DFT results

hybrid DFT (HSE06) gives a-In-Ga-O (In:Ga = 2:1) containing an O_i defect (peroxide site, bond lengths at q = 0: O(1)–Ga 1.86 Å, O(1)–In 2.17 Å, O(2)–In 2.22 and 2.52 Å) (remark: a learned potential made the glass; not checked against measurements, and a related check on crystals missed; one site in one model; includes a lasting rearrangement of the glass) an E(0/2−) - E_VBM of 1.35 eV.
DFT (r2SCAN) predicts that Si on the Al sublattice at the Σ5 (310)[001] symmetric tilt GB of Cu3Au-type Al3Sc (on the Al site under the strongest compression, 1 solute/1.06 nm²) (remark: not checked against measurements) has a segregation energy E_seg (zero: solute substituting in bulk Al3Sc, negative: bound) of -0.55 eV.
r2SCAN+rVV10 gives an adsorbed Ru monomer on a pseudomorphic Nb double layer on W(110) (remark: this method missed its lab check on metal adatoms; the added element's arrangement is assumed) an energy of adsorption from the free atom (negative for stable adsorption) of -5.848 eV.
HSE06 on r2SCAN+rVV10 geometries predicts that Gd-substituted GaN in the layered hexagonal phase, kept flat, with Gd at 8.33% cation-site occupancy (film constrained in plane to the (0001) net of the wurtzite phase, equibiaxial strain -1%, alloy modeled by one Ga44Gd4N48 SQS) (remark: this method missed its lab check; 4f levels left out) has a computed E_gap (counting any defect levels) of 3.10 eV.
DFT (r2SCAN) predicts that cleavage through a sheet of Be on Si sites in the (111) plane of Si [Fd-3m] (1.95 Be per nm² or 1 per 4 primitive cells of the plane, neutral cell, cut between atomic planes 2.36 Å apart) (remark: not checked against measurements; may depend on the slab's thickness; less certain, as the guest may lift the face's reconstruction) has a change in relaxed cleavage energy per beryllium atom (energy of segregation from the crystal to the cleaved surface, negative means embrittlement) of -1.80 eV, a relative change in relaxed cleavage energy compared with the pristine crystal of -18.6 % and an energy per unit cross-sectional area to cleave into two relaxed surfaces of 2.47 J/m^2.
TASK on r2SCAN geometries gives cubic SiC (3C, F-43m) with 6.25% of the carbon atoms replaced by aluminum (3.0×10²¹ cm⁻³) (neutral dopants in a periodic supercell, undoped r2SCAN lattice parameters, without SOC) (remark: not checked against measurements; its carriers are neither clearly free nor bound) a magnetic moment per dopant atom of 0.93 Bohr magnetons, a local magnetization on Al of 0.14 Bohr magnetons and a spin magnetic moment on the atoms coordinating Al of 0.17 Bohr magnetons.
hybrid DFT (HSE06) gives F on Ge's site in zinc-blende GeSi [F-43m] (with the pure elements as reservoirs) (remark: not checked against measurements) an E_form (EF at midgap) of 0.13 eV, a most stable charge state with the Fermi level at midgap of -1 e, a formation energy (charge +1, Fermi level at VBM) of -0.05 eV, a formation energy (charge 0, Fermi level at VBM) of 0.13 eV and a formation energy (charge -1, Fermi level at VBM) of 0.68 eV.
HSE06-D3//r2SCAN+rVV10 predicts that SiH2Cl2 precursor or reactant on an unpassivated β-Si3N4(0001) surface (molecular adsorbate, areal density 0.67 nm⁻²) (remark: not checked against measurements; partly dissociated, with a bond stretched by over 18%; the surface is metastable, as it has a lower form; at best metastable, as a reacted form is lower in r2SCAN+rVV10) has an adsorption energy E_ads (negative = exothermic) of -3.75 eV.
r2SCAN+rVV10 gives the polar Pca2₁ phase of Hf0.5Zr0.5O2 with 6.25 cat.% Ca and compensating vacancies on 3.12% of O sites ((001) film, +2% biaxial strain, one Hf15Zr15Ca2O62 SQS) an effective coordination number of O of 3.3 and a mean interatomic distance from O to its bonded neighbors of 2.147 Å.
DFT (r2SCAN) gives Tc on Ga's site in InGaZnO4 [P2/m] (with its cations ordered, net spin 2 μB at charge +2 and 3 μB at charge +1) (remark: such values missed their lab check) a reorganization energy in charge state +2, from the optimized geometry of charge state +1 of 1.15 eV, a HR factor, q = +2, starting at the q = +1 geometry of 33, an effective phonon energy at charge +2, +2/+1 configuration coordinate of 31 meV and an effective phonon energy at charge +1, +2/+1 configuration coordinate of 30 meV.
r2SCAN+rVV10 predicts that the reaction Ru(EtCp)2 → C14H17Ru* + H* (by C-H scission; Ru(EtCp)2 = bis(ethylcyclopentadienyl)ruthenium) at a full inhibitor layer of methanethiol (bound by MeSH → CH3S* + ½ H2; 6.1 per nm²), less one molecule per cell, on Cu (111), bare (1.48 nm² surface unit cell) (remark: an unconfirmed saddle; the inhibitors move aside, over an unknown barrier) has a Bader charge of the reacting Cu atom at the transition state of 0.17 e, a Bader charge of the reacting C atom at the transition state of -0.35 e and a Bader charge of the reacting H atom at the transition state of -0.03 e.
one-shot HSE06 on r2SCAN+rVV10 orbitals and geometries predicts that an unsupported 6-cation-layer HfO2 (-111) slab cleaved from the monoclinic P21/c phase (bare, doped with 2 N for O and 1 O vacancy per 44 Å² cell, dopants in the outermost cation layer) (remark: the same calculation in r2SCAN+rVV10 missed its lab check) has a segregation energy E_seg relative to the slab center (negative = favorable) of -0.490 eV per N.
PBEsol ΔSCF on r2SCAN+rVV10 geometries gives an O atom (bonded to Ru) of intact adsorbed RuO4 on bare (110)-oriented molybdenum surface (surface concentration Γ = 0.89 nm⁻²) (remark: not checked against measurements; partly dissociated, with a bond stretched by over 18%; at best metastable, as a reacted form is lower; a charge-transfer final state, so the main line may lie higher) an O 1s BE shift (after adding the work function of the surface without adsorbates, reference: O attached to Ru in RuO4 vapor) of -4.51 eV.
rev-vdW-DF2//r2SCAN+rVV10 predicts that the reaction Mo(C6H6)* + H2 → MoH(C6H6·H)* on a-Al2O3 slab with 7.2 OH per nm² following Mo(C6H6)2 → Mo(C6H6)(ads) + C6H6(g) (1.11 nm² surface unit cell) (remark: not checked against measurements; one patch of a glass that a learned potential made; the precursor's own reaction is doubtful; the slab has a lower form) has a reaction energy with the products still adsorbed, referenced to the separated reactants of 0.15 eV.
optB88-vdW//r2SCAN+rVV10 predicts that the reaction HfCp2Me2 → Hf(C5H5)2Me* + Me* (with further changes of bonds; HfCp2Me2 = bis(cyclopentadienyl)dimethylhafnium) on bare C54-TiSi2(001) (1.57 nm² cell) (remark: not checked against measurements; other bonds change too; the slab has a lower form) has a reaction energy with the products still adsorbed, referenced to the separated reactants of -1.27 eV.
RPBE//rev-vdW-DF2 gives adsorbed Co(CO)2 on Co/Si-terminated CoSi2(110) (remark: the same calculation in rev-vdW-DF2 missed its lab check; some starts fell apart, so it may be short-lived) a formation energy w.r.t. Co(s) + CH4(g) + H2O(g) + H2(g) of 2.95 eV.
hybrid DFT (HSE06) gives a Si atom (bonded to 3 Si at 2.30 to 2.33 Å; 0.0 Å from the defect's centre; 1.1 Å into the Si from the interface) at a Si dangling bond (backed by three Si, a centre of the Pb family) (charge +1; 1.1 Å into the Si from the interface) in a stack of nitrided SiO2 on Si(110) (remark: one small model of the interface) a ground-state intrinsic atomic orbital (IAO) charge on the silicon atom of 0.13 e.
transition-state theory on optB88-vdW//r2SCAN+rVV10 predicts that the reaction Ru(tmm)(CO)3 → Ru(tmm)(CO)2* + CO* (Ru(tmm)(CO)3 = tricarbonyl(trimethylenemethane)ruthenium) at a full inhibitor layer of 1,2,4-triazole (bound by triazole → C2H3N3*; 3.8 per nm²), less one molecule per cell, on Ru (0001), bare (lateral cell area 1.57 nm², under 10 Pa of gas) (remark: not checked against measurements; from a constrained structure, not a true saddle; the inhibitors move aside, over an unknown barrier; the top may be a constrained point on the way into the layer; with estimated vibrations) has a log10 of the first-order rate constant for reaction of the adsorbed species, in s⁻¹, at 250 °C of 9.9.
r2SCAN+rVV10 gives an unsupported 6-cation-layer ZrO2 (001) slab cleaved from the monoclinic P21/c phase (bare surfaces) (remark: the same calculation in HSE06 missed its lab check; the k-mesh can miss a band edge) an ionisation energy I from bulk Ev (mean of top and bottom faces) of 7.62 eV.
r2SCAN on r2SCAN+rVV10 geometries gives the reaction P-O + NH3 → P-NH2 + H-O of one molecule with one P-O bond in borophosphosilicate glass (BPSG) with 3 B and 2 P atoms per 14 Si atoms (Si28B6P4O75 cell) (attack at P in 4-fold O coordination, leaving O attached to 1 B and 1 P with a bond angle of 110°, at one 1.56 Å bond selected for a low-energy TS) (remark: barely checked against measurements; the glass is a bond-switching model; other bonds change too; probably about 0.2 eV too low, to judge by coupled cluster on molecules; the highest of 2 saddles) an activation energy relative to the molecule's lowest-energy state next to the bond of 1.23 eV.
hybrid DFT (HSE06) gives titanium substituting for boron (TiB) in h-boron nitride (each chemical potential set to the energy per atom of the pure element) (remark: a hybrid suits this metal reservoir poorly; not checked against measurements) an E_form (EF at midgap) of 3.07 eV, a most stable charge state with the Fermi level at midgap of 1 e, a formation energy (charge +1, Fermi level at VBM) of 0.32 eV, a formation energy (charge 0, Fermi level at VBM) of 3.42 eV and a formation energy (charge -1, Fermi level at VBM) of 7.95 eV.
HSE06-D3(BJ)//r2SCAN+rVV10 predicts that a neutral Sn atom on Si's site in H-passivated Si(001)-2×1 (2.36 nm² surface cell) (remark: its k-points omit Γ, so the gap may be too wide) has a computed gap of the thin slab with its surface states (with Sn in the third atomic layer (between the dimer rows)) of 1.78 eV, a highest occupied level of the slab (with Sn in the third atomic layer (between the dimer rows), relative to vacuum) of -5.23 eV, a lowest unoccupied level of the slab (with Sn in the third atomic layer (between the dimer rows), relative to vacuum) of -3.45 eV, a computed gap of the thin slab with its surface states (with Sn in the third atomic layer (under a dimer row)) of 1.77 eV, a highest occupied level of the slab (with Sn in the third atomic layer (under a dimer row), relative to vacuum) of -5.25 eV and a lowest unoccupied level of the slab (with Sn in the third atomic layer (under a dimer row), relative to vacuum) of -3.48 eV.
rev-vdW-DF2 predicts that Sb in place of one Pt atom 1.0 Å below the Si-terminated PtSi(011) surface (axes b < a < c, Sb relaxes off the site) (remark: this method missed its lab check on pure metals) has a Sb-on-Pt defect formation energy E_f (chemical potentials: gas-phase SbH3 − 3/2 H2 for Sb, elemental solid for Pt) of -0.29 eV.
ωB97M-V/SMD//B3LYP-D4 gives the GeH(GeH3)(SiH3)-SiH3 + HO2⁻ reaction in aqueous solution (Ge–Si bond oxidation, SiGe cluster model) (1 M etchant, +3 explicit H2O, multi-step oxidation) (remark: this method missed its lab check; the change with temperature is unreliable; ωB97M-V's barriers for Ge and SiGe are far above those from measured etch rates) an effective activation Gibbs energy at 80 °C (maximum rise above the lowest preceding minimum, reactants included) of 52.3 kJ/mol and a common logarithm of the transition-state theory (TST) rate per bond per second in 1 molar etchant at 80 °C of 5.1.